Q: What does r²SCAN+rVV10 give for rock salt Zn0.67Mg0.33O with Sr on 16.7% of the cation sites (stress-free, one quasi-random Zn24Mg16Sr8O48 cell)?
A: The volume/cation is 21.87 Å3.

Task: estimate the r²SCAN+rVV10 result for w-GaN:Gd with Gd at 33.3% of cation sites (film orientation (0001), 0% biaxial strain, single quasi-random Ga32Gd16N48 supercell, lowest unconstrained path located for switching 48 formula units) (remark: 4f levels left out).
Answer: transition-state volume per cation 27.50 Å3, c/a ratio at the transition state 1.610 and calculated band gap (at the transition state) 1.77 eV